Simulation summary

PBEsol gives Br substituting for O in GdVO4 (I41/amd) (1 in 24) an energy of substitution of 4.40 eV.
r²SCAN-L predicts that a Mo-for-vanadium substitution (Mo_V) in VZn7 intermetallic (Fm-3m) (1 out of 4) (remark: doubtful) has an electronic density of states near the Fermi level (within about 0.4 eV) of 0.354 states/eV per atom.
r²SCAN+SOC gives a neutral Nb vacancy (Vac_Nb) (site 2 of 5) in Nb14VSn intermetallic (P4/mmm) (32-atom host supercell) an electronic density of states near the Fermi level (within about 0.4 eV) of 1.044 states/eV per atom.
r²SCAN+SOC gives a Ta-for-Ge substitution (Ta_Ge) (7-fold site) in Pt3Ge2 (platinum germanide) (Cmcm) (1 out of 12) an electronic density of states near the Fermi level (within about 0.4 eV) of 0.367 states/eV per atom.
HSE06 gives the (311) surface plane of Cu2O (copper(I) oxide) (Pn-3m) (3.8 Å thick film) a calculated direct gap Eg,dir of 1.554 eV. Measurements on bulk Cu2O (Pn-3m) find a band gap of 2.17 eV (300 K, direct).
r2SCAN predicts that a Cr-for-Nb substitution (Cr_Nb) (site 3 of 3) in Ta7Nb5 intermetallic (Cmmm) (1 out of 10) has an a-axis lattice constant of 6.592 Å, a cell length b of 19.70 Å, a cell length c of 3.287 Å, a doped-site bond distance d_avg, averaged over the 8 nearest neighbours of 2.773 Å and a relative change in volume per atom of -1.471 %.
PBEsol gives a neutral Pt vacancy in MoRhPt (I4mm) (27-atom cell, from the pure elements) a defect formation enthalpy ΔHf of 2.88 eV.
rMS-RPBEl predicts that the (11-20) surface plane of SrPtPoO6 (P312) (10.8 Å thick film) (remark: doubtful: it includes the strain energy of another functional's geometry) has a surface energy σ of 1.09 J/m².
PBEsol gives the (11-20) surface plane of In2Ga2AsSb3 (P3m1) (8.8 Å thick film) an E_vac − E_VBM of 4.84 eV.
PBEsol gives Hg5Se3Te2 (Imm2) a bulk modulus K of 47 GPa.
PET-OMat-S (machine-learned potential) gives the (010) surface plane of Hf2Au8Zn intermetallic (Immm) (9.8 Å thick film) (remark: doubtful: the cells may differ in a second way, such as a distortion that only some of them made, so their differences needn't come from the stated change) a surface energy σ of 1.05 J/m².
PBEsol gives Y at a substitutional site (Y_Sb) in rhombohedral antimony (dopant: Y, 6.25%) an electronic density of states near the Fermi level (within about 0.4 eV) of 0.227 states/eV per atom.